Calculated properties

r2SCAN+rVV10 run on CdKCl3 (Pnma, no. 62), (001) facet finished: surface energy σ = 0.43 J/m2
r²SCAN run on La31V (P4/mmm) finished: elastic shear modulus = 13 GPa, elastic modulus = 32 GPa
r²SCAN run on AlPtZr4 (I422, no. 97), (310) facet finished: electron work function = 3.84 eV
r²SCAN run on AlSi31O64 (C2, no. 5) (remark: the magnetic order is undecided) finished: maximum on-site magnetic moment = 0.15 Bohr magnetons, spontaneous magnetization = 0.01 T, ferromagnetic stabilization energy relative to the lowest competing magnetic order = 26 meV per magnetic atom
PBEsol run on Zr8N5 (P-4m2) finished: magnetization M = 0.00 μ_B/atom
r²SCAN run on L12 ZrRh3 (Pm-3m), (111) surface finished: surface energy σ = 2.26 J/m2
r2SCAN+rVV10 run on Pb3O2Br2 (Pnma, no. 62) finished: magnetization M = 0.00 μ_B/atom
the study of adsorption in HSE06 (starting from r2SCAN+rVV10's structures) run on ZrGeTe3 (Pnma, no. 62), (001) facet finished: HSE06 adsorption energy of CO = 0.10 eV
r²SCAN run on Ti3Hf2Ge4 (Pnma, no. 62) finished: average energy of a set of vacancies = 2.17 eV
r²SCAN run on CrMo7 (R-3m, no. 166) finished: density = 9.82 g cm⁻³, decomposition energy (negative if stable) = 63 meV atom⁻¹, cohesive energy per atom = 5.30 eV/atom, DOS at the Fermi level = 0.41 per eV per atom
r2SCAN+U run on Ga3Fe2Y3O12 garnet finished: density = 5.51 g cm⁻³, decomposition energy (negative if stable) = -5 meV atom⁻¹
r²SCAN run on Zr3GeSi (Cmmm, no. 65), (131) facet finished: surface energy σ = 1.86 J/m2
r2SCAN+U run on Bi16MgNi7O48 (C2/m) finished: incompressibility = 151 GPa
r²SCAN run on Ga2Mg4Ba (Cmmm, no. 65) finished: E_f = -0.27 eV/atom
an estimate of Ce³⁺'s light (r2SCAN+U ΔSCF and a learned potential's force constants, scaled to measurement) run on Al6La4O15 (C2/c, no. 15) finished: estimated Ce³⁺ 5d→4f emission energy = 3.58 eV
r²SCAN run on Ga3CuZr2 (Cm, no. 8), (11-2) facet finished: surface energy σ = 1.62 J/m2